Compound & Case & Method & Remark & Adsorption energy relative to that on the clean surface (positive = destabilized) [eV] \\
\hline
CH$_3$CH(CH$_3$)OH on N(CH$_3$)$_2$/Mo(110) at a precoverage of 4.5 N(CH$_3$)$_2$/nm² & 1.12 nm² cell & RPBE//rev-vdW-DF2 & the same calculation in rev-vdW-DF2 missed its lab check on clean surfaces; it binds differently on the clean surface & 0.31 \\